Simulation summary

| Compound | System | Functional | Remark | Result |
|---|---|---|---|---|
| clean W(110) | reaction Hf(NMe2)4 → C8H23HfN4* + H* (by C-H scission; Hf(NMe2)4 = tetrakis(dimethylamido)hafnium) at a full inhibitor layer of benzoic acid (bound by PhCOOH → C7H5O2* + ½ H2; 2.0 per nm²), 1.48 nm² cell | r2SCAN+rVV10 | - | transition-state C–H distance (reacting atoms) 1.60 Å; transition-state H–W distance (reacting atoms) 2.95 Å; transition-state C–W distance (reacting atoms) 3.55 Å |
| clean Ru(0001) | reaction Hf(NMe2)4 → C8H23HfN4* + H* (by C-H scission; Hf(NMe2)4 = tetrakis(dimethylamido)hafnium) at a full inhibitor layer of benzenethiol (bound by PhSH → C6H5S* + ½ H2; 1.9 per nm²), 1.57 nm² cell | r2SCAN+rVV10 | the inhibitors move aside, over an unknown barrier | transition-state C–H distance (reacting atoms) 2.21 Å; transition-state H–Ru distance (reacting atoms) 1.68 Å; transition-state C–Ru distance (reacting atoms) 3.77 Å |